compound, symmetry, functional, theoretical E_g (direct) [eV]
LuAgO2, P63/mmc, HSE06, 4.005